Task: estimate the r2SCAN meta-GGA result for the Sb_Cd defect in stannite-type CdCu2SiTe4 (1 in 4) (remark: doubtful).
Answer: total magnetic moment per cell 0.185 Bohr magnetons and highest spin moment of any atom 0.066 Bohr magnetons

Task: estimate the HSE06 hybrid DFT result for the Mg_V^0 defect (site 4 of 4) in MgO8V4 in Pm (26-atom cell).
Answer: total magnetic moment per cell 9 Bohr magnetons and highest spin moment of any atom 1.426 Bohr magnetons

Q: What does SCAN+rVV10 give for the Re_Bi defect in rhombohedral Bi2Se3 in R-3m (1 in 14) (remark: doubtful: the moment doesn't fit the electron count, so bands are partly filled on this k-mesh)?
A: The total magnetic moment per cell is 2.213 Bohr magnetons and the highest spin moment of any atom is 1.657 Bohr magnetons.

Task: estimate the r2SCAN meta-GGA result for the V_In^0 defect (site 1 of 7) in As4In7P2Sb in R3m (42-atom cell) (remark: doubtful: the moment doesn't fit the electron count, so bands are partly filled on this k-mesh).
Answer: total magnetic moment per cell 1.817 Bohr magnetons and highest spin moment of any atom 0.376 Bohr magnetons